compound & space group & case & theory & result \\
\hline
delta-WC & - & keeping the WN lattice & DFT-LDA & average nearest-neighbor distance ⟨d_NN⟩ 2.175 angstrom; avg. NN distance at the C site (6 neighbors) 2.175 angstrom \\
tetragonal PbZrO₃ & P4mm, no. 99 & ε_biax = -2.25% in the (001) plane, all other strains zero & DFT (PBE) & average nearest-neighbor distance ⟨d_NN⟩ 2.129 angstrom; shortest center-to-vertex distance in the O coordination polyhedron 1.974 angstrom; largest O–ligand distance in the first coordination shell 2.069 angstrom \\
cubic PbNbO₃ & Pm3̄m, no. 221 & keeping the BaNbO₃ lattice & DFT (PBE) & average nearest-neighbor distance ⟨d_NN⟩ 2.231 angstrom; avg. NN distance at the Pb site (12 neighbors) 2.914 angstrom \\
Hf2ZrTaO8 & Amm2 & -4.5% uniaxial strain along [010], other dimensions held & DFT (PBEsol) & average nearest-neighbor distance ⟨d_NN⟩ 2.040 angstrom; shortest center-to-vertex distance in the Zr coordination polyhedron 2.060 angstrom; largest Zr–ligand distance in the first coordination shell 2.322 angstrom \\
WMoN2 & P-3m1 & +3% uniaxial strain along [1-100], other dimensions held & DFT (PBEsol) & average nearest-neighbor distance ⟨d_NN⟩ 2.182 angstrom; shortest center-to-vertex distance in the N coordination polyhedron 2.179 angstrom; largest N–ligand distance in the first coordination shell 2.197 angstrom \\
ZnCdSc4O8 & F-43m & on the lattice of ZnCdIn4O8 & r2SCAN meta-GGA & average nearest-neighbor distance ⟨d_NN⟩ 2.135 angstrom; avg. NN distance at the Sc site (6 neighbors) 2.159 angstrom \\
ordered TiTe₁.₅S₀.₅ & - & sheet, both in-plane lattice constants changed by -1.5% & DFT (PBEsol) & average nearest-neighbor distance ⟨d_NN⟩ 2.564 angstrom; height difference Δz between the highest and lowest atoms 3.841 angstrom; shortest center-to-vertex distance in the S coordination polyhedron 2.361 angstrom; largest S–ligand distance in the first coordination shell 2.369 angstrom \\
GeBiInTe₄ & - & sheet, both in-plane lattice constants changed by +1% & DFT (PBE) & average nearest-neighbor distance ⟨d_NN⟩ 3.005 angstrom; height difference Δz between the highest and lowest atoms 10.64 angstrom; shortest center-to-vertex distance in the Ge coordination polyhedron 3.020 angstrom; largest Ge–ligand distance in the first coordination shell 3.023 angstrom \\